Computed values

Crystal  Case  Theory  Remark  O 1s core-level shift (CLS) from the mean O binding energy in the pristine film [eV]
a-InGaZnO (In:Ga:Zn = 3:1:1)  O atom (of a hydroxyl; neighbours In at 2.13 Å (which has 6 O), In at 2.18 Å (6 O), In at 2.25 Å (6 O); H at 0.975 Å; 0.98 Å from the defect) at interstitial H (charge +1; as a hydroxyl; nearest metals In at 2.4 Å, In at 2.5 Å, In at 2.6 Å, Ga at 3.1 Å and In at 3.1 Å)  HSE06 ΔSCF on r²SCAN geometries  a learned potential made the glass; without the cell's charged background, about 0.2 eV higher per unit of positive charge  2.05